crystal  space group  case  theory  remark  defect formation energy [eV]
trigonal BaLa<sub>2</sub>Se<sub>3</sub>  P-3m1, No. 164  neutral Se-site vacancy (V<sub>Se</sub>) (next to 3 Ba and 3 La), 24-atom supercell, elemental reference states  r2SCAN meta-GGA  -  5.11
tetragonal YNbSn  P4/nmm, No. 129  neutral Sn-site vacancy (V<sub>Sn</sub>), 24-atom supercell, elemental reference states  r2SCAN meta-GGA  -  3.84
trigonal ordered Mg<sub>0.125</sub>Zn<sub>0.875</sub>S<sub>0.5</sub>Se<sub>0.5</sub>  P3m1, No. 156  neutral S-site vacancy (V<sub>S</sub>) (site 3 of 4), 48-atom supercell, elemental reference states  r2SCAN meta-GGA  -  4.22
tetragonal MgSc<sub>2</sub>InN  P4/mmm, No. 123  neutral In-on-Sc antisite (In<sub>Sc</sub>), 30-atom supercell, elemental reference states  DFT (PBEsol)  -  2.87
cubic SrCu<sub>3</sub>O<sub>4</sub>  Pm-3n, No. 223  neutral Cu-site vacancy (V<sub>Cu</sub>), 32-atom supercell, elemental reference states  HSE06 hybrid DFT  doubtful: it includes the strain energy of another functional's geometry  0.55
monoclinic TeSe<sub>5</sub>  C2, No. 5  neutral Te interstitial (Te<sub>i</sub>), Te-rich case, periodic cell with 36 atoms  PBEsol+D3(BJ)  doubtful: it includes the strain energy of another functional's geometry  1.49
tetragonal MgSc<sub>2</sub>Pt<sub>2</sub>  P4/mbm, No. 127  neutral Pt-site vacancy (V<sub>Pt</sub>), 30-atom supercell, elemental reference states  SevenNet-l3i5 (machine-learned potential)  -  2.55
rhombohedral Ba<sub>2</sub>TlNbO<sub>6</sub>  R-3, No. 148  neutral H interstitial defect (H<sub>i</sub>), 30-atom supercell, elemental reference states  HSE06 hybrid DFT  doubtful: it includes the strain energy of another functional's geometry  0.95